Computed values

## Cd₅STe₄ (space group I-4, no. 82)
r²SCAN results
density: 5.556 g/cm³
mean distance to the nearest neighbour: 2.698 Å
lattice constant a: 10.14 Å
lattice constant c: 6.417 Å
mean distance from the Cd site to its 4 nearest neighbours: 2.782 Å

## Ga₆InN₅As₂ (space group R3m, no. 160)
r²SCAN results
density: 6.005 g/cm³
mean distance to the nearest neighbour: 2.056 Å
lattice constant a: 3.225 Å
lattice constant c: 69.38 Å
mean distance from the N site to its 4 nearest neighbours: 1.994 Å

## Na₂K₂CsH₅ (space group C2/m, no. 12)
r²SCAN results
density: 1.988 g/cm³
mean distance to the nearest neighbour: 2.570 Å
lattice constant a: 12.82 Å
lattice constant b: 3.713 Å
lattice constant c: 10.16 Å
β of the conventional cell: 115.2 °

## Ta₅Ti (space group C2/m, no. 12)
r²SCAN results
density: 14.74 g/cm³
mean distance to the nearest neighbour: 2.831 Å
lattice constant a: 9.861 Å
lattice constant b: 4.664 Å
lattice constant c: 5.725 Å
β of the conventional cell: 125.4 °

## Sc₃SiC (space group Pm-3m, no. 221)
r²SCAN results
density: 3.368 g/cm³
mean distance to the nearest neighbour: 2.392 Å
lattice constant a: 4.419 Å
mean distance from the C site to its 6 nearest neighbours: 2.209 Å

## AuLi₂Br (space group Fm-3m, no. 225)
PBEsol results
density: 6.464 g/cm³
mean distance to the nearest neighbour: 2.895 Å
lattice constant a: 6.685 Å
mean distance from the Li site to its 8 nearest neighbours: 2.895 Å

## cubic cesium hexabromohafnate, input structure in space group I4/m
r²SCAN results
density: 4.644 g/cm³
mean distance to the nearest neighbour: 2.900 Å
lattice constant a: 10.97 Å
shortest distance from Hf to another atom: 2.619 Å
experiment: a = 10.91 Å (K2PtCl6 type)

## Al4NP2Sb (space group P-4m2)
r²SCAN results
density: 3.321 g/cm³
mean distance to the nearest neighbour: 2.269 Å
lattice constant a: 3.823 Å
lattice constant c: 10.46 Å
mean distance from the Al site to its 4 nearest neighbours: 2.334 Å

## SnGe₃C₄ (space group Amm2, no. 38)
r²SCAN results
density: 5.891 g/cm³
mean distance to the nearest neighbour: 1.988 Å
lattice constant a: 3.303 Å
lattice constant b: 7.996 Å
lattice constant c: 8.211 Å
mean distance from Ge to its 4 nearest neighbours: 2.002 Å

## Ga2NP (space group P3m1)
r²SCAN results
density: 4.920 g/cm³
mean distance to the nearest neighbour: 2.081 Å
lattice constant a: 3.524 Å
lattice constant c: 11.58 Å
mean distance from the Ga site to its first shell of neighbours: 2.150 Å

## Mg₃BeSe₄ (space group I-42m, no. 121)
HSE06 results
density: 3.478 g/cm³
mean distance to the nearest neighbour: 2.380 Å
lattice constant a: 5.767 Å
lattice constant c: 11.42 Å
mean distance from the Mg site to its 4 nearest neighbours: 2.573 Å

## Al₅N₄ (space group R-3m, no. 166)
r2SCAN+D3(BJ) results
density: 3.907 g/cm³
mean distance to the nearest neighbour: 2.020 Å
lattice constant a: 2.856 Å
lattice constant c: 34.46 Å
mean distance from the Al site to its first shell of neighbours: 2.022 Å

## In₃ZnY₂ (space group Cm, no. 8)
PBEsol results
density: 7.040 g/cm³
mean distance to the nearest neighbour: 2.857 Å
lattice constant a: 10.84 Å
lattice constant b: 4.738 Å
lattice constant c: 7.131 Å
β of the conventional cell: 130.8 °

## CdMgS₂ (space group Pc, no. 7)
r²SCAN results
density: 3.621 g/cm³
mean distance to the nearest neighbour: 2.480 Å
lattice constant a: 3.880 Å
lattice constant b: 7.351 Å
lattice constant c: 7.110 Å
β of the conventional cell: 114.7 °

## CdPb₂SSe₂ (space group P-3m1, no. 164)
r²SCAN results
density: 7.556 g/cm³
mean distance to the nearest neighbour: 2.924 Å
lattice constant a: 4.204 Å
lattice constant c: 10.29 Å
mean distance from the Cd site to its 6 nearest neighbours: 2.872 Å

## In₂B₄As₃N₃ (space group P3m1, no. 156)
r²SCAN results
density: 5.993 g/cm³
mean distance to the nearest neighbour: 1.939 Å
lattice constant a: 2.840 Å
lattice constant c: 21.41 Å
mean distance from the N site to its first shell of neighbours: 1.683 Å